With DFT-PBEsol, we obtain for LaScGa$_{2}$ (Fm$\bar{3}$m, No. 225) a density of states within about 0.2 eV of the Fermi energy of 0.520 states/eV per atom, a ⟨v$_{F}$⟩ of 4.369 10⁵ m/s, a Voigt–Reuss–Hill shear modulus of 39.81 GPa, a Hill Young's modulus E$_{H}$ of 100.3 GPa, an elastic stiffness c11 of 95.95 GPa and an elastic stiffness c12 of 56.51 GPa.